{"formula": "Ru(0001), with a quarter layer of O in hcp hollows (2×2)", "case": "surface Ru atom (bonded to O and 9 Ru, and to W of the adsorbate; 1.2 Å below the adsorbate-free surface's top heavy atom) beside reacted WOCl4 (split into Cl3OW (on O and Ru) and Cl (on Ru)), coverage 0.99 per nm²", "xc": "r²SCAN on r²SCAN+rVV10 geometries", "remark": "other products may be lower", "atoms-in-molecules (AIM) charge on Ru in the ground state [e]": 0.03, "Bader charge on Ru in the core-hole state, including the charge of the hole [e]": -0.28}